First-principles data

Compound & Case & Method & Remark & Mean bond length of Sc [Å] & Shortest bond of Sc [Å] & Effective coordination number of Sc & Largest displacement of Sc from its ideal site [Å] & Largest displacement of O from its ideal site [Å] \\
\hline
perovskite CaTiO3 with 4 La for Ca and 4 Sc for Ti in 8 formula units & one quasi-random cell, stress-free, space group P1 & r2SCAN+rVV10 & not checked against measurements & 2.077 & 2.008 & 5.9 & 0.08 & 0.65 \\